{"formula": "zinc blende AlN with Ca on 8.33% of the cation sites and Sn on 8.33% of the cation sites", "case": "stress-free, one quasi-random Al40Ca4Sn4N48 cell", "xc": "HSE06 on r²SCAN+rVV10 geometries", "remark": "not checked against measurements", "energy relative to the wurtzite phase [meV per formula unit]": 40.2}
{"formula": "zinc blende Al0.75Sc0.25N with Zn on 2.08% of the cation sites and Zr on 2.08% of the cation sites", "case": "stress-free, one quasi-random Al34Sc12ZrZnN48 cell", "xc": "DFT-PBEsol", "remark": "not checked against measurements", "energy relative to the wurtzite phase [meV per formula unit]": 99.1}
{"formula": "ZB AlN containing 4.17% gallium and 4.17% yttrium (cation basis)", "case": "stress-free, one quasi-random Al44Ga2Y2N48 cell", "xc": "DFT-r2SCAN", "remark": "not checked against measurements", "energy relative to the wurtzite phase [meV per formula unit]": 51.6}
{"formula": "zinc blende ZnO with Al on 4.17% of the cation sites and compensating vacancies on 2.08% of the cation sites", "case": "stress-free, one quasi-random Zn45Al2O48 cell", "xc": "r²SCAN+rVV10", "remark": "not checked against measurements", "energy relative to the wurtzite phase [meV per formula unit]": 18.4}
{"formula": "B1-phase AlN with Be occupying 4.17% and Si occupying 4.17% of cation sites", "case": "stress-free, one quasi-random Al44Be2Si2N48 cell", "xc": "DFT-r2SCAN", "remark": "the same calculation in r2SCAN+rVV10 missed its lab check", "energy relative to the wurtzite phase [meV per formula unit]": 392.5}
{"formula": "layered hexagonal (held flat) ZnS with Ca on 4.17% of the cation sites", "case": "stress-free, one quasi-random Zn46Ca2S48 cell", "xc": "DFT (LDA)", "remark": "not checked against measurements", "energy relative to the wurtzite phase [meV per formula unit]": 326.7}
{"formula": "Ce-doped rocksalt ZnO with Ce on 4.17% of cation sites and charge-compensating cation vacancies on 4.17%", "case": "stress-free, one quasi-random Zn44Ce2O48 cell", "xc": "HSE06 on r²SCAN+rVV10 geometries", "remark": "the same calculation in r2SCAN+rVV10 missed its lab check", "energy relative to the wurtzite phase [meV per formula unit]": 217.8}
{"formula": "ZB GaN containing 8.33% lithium and 16.7% hafnium (cation basis)", "case": "stress-free, one quasi-random Ga36Hf8Li4N48 cell", "xc": "r²SCAN+rVV10", "remark": "not checked against measurements", "energy relative to the wurtzite phase [meV per formula unit]": 80.5}
{"formula": "layered hexagonal (held flat) AlN with C on 2.08% of the anion sites and O on 2.08% of the anion sites", "case": "stress-free, Al48CN46O cell", "xc": "DFT-PBEsol", "remark": "not checked against measurements", "energy relative to the wurtzite phase [meV per formula unit]": 176.5}
{"formula": "cubic (zinc blende) AlN with 2.08% cation substitution by Hf and 2.08% anion substitution by C", "case": "stress-free, one quasi-random Al47HfCN47 cell", "xc": "DFT (LDA)", "remark": "not checked against measurements", "energy relative to the wurtzite phase [meV per formula unit]": 51.7}
{"formula": "layered hexagonal (held flat) Al0.75Sc0.25N with Mg on 2.08% of the cation sites and Zr on 2.08% of the cation sites", "case": "stress-free, one quasi-random Al34Sc12ZrMgN48 cell", "xc": "DFT-r2SCAN", "remark": "not checked against measurements", "energy relative to the wurtzite phase [meV per formula unit]": 114.5}
{"formula": "iron-doped GaN, hexagonal BN-like polymorph with planarity enforced, 4.17% cation-site doping", "case": "stress-free, one quasi-random Ga46Fe2N48 cell", "xc": "HSE06 on r²SCAN+rVV10 geometries", "remark": "not checked against measurements", "energy relative to the wurtzite phase [meV per formula unit]": 472.1}
{"formula": "ZB ZnO containing 8.33% sodium and 8.33% yttrium (cation basis)", "case": "stress-free, one quasi-random Zn40Na4Y4O48 cell", "xc": "DFT-r2SCAN", "remark": "not checked against measurements", "energy relative to the wurtzite phase [meV per formula unit]": 20.1}
{"formula": "B1-phase Al₀.₇₅Sc₀.₂₅N with Zn occupying 4.17% and Hf occupying 4.17% of cation sites", "case": "stress-free, one quasi-random Al32Sc12Hf2Zn2N48 cell", "xc": "DFT (LDA)", "remark": "the same calculation in r2SCAN+rVV10 missed its lab check", "energy relative to the wurtzite phase [meV per formula unit]": 52.4}
{"formula": "layered hexagonal polymorph of Al₀.₆₇Sc₀.₃₃N (kept unbuckled) containing 4.17% hafnium in its cation sublattice and 4.17% carbon in its anion sublattice", "case": "stress-free, one quasi-random Al30Sc16Hf2C2N46 cell", "xc": "HSE06 on r²SCAN+rVV10 geometries", "remark": "not checked against measurements", "energy relative to the wurtzite phase [meV per formula unit]": 73.3}
{"formula": "B1-phase GaN with Ca occupying 16.7% and Sn occupying 16.7% of cation sites", "case": "stress-free, one quasi-random Ga32Ca8Sn8N48 cell", "xc": "DFT-PBEsol", "remark": "the same calculation in r2SCAN+rVV10 missed its lab check", "energy relative to the wurtzite phase [meV per formula unit]": 430.5}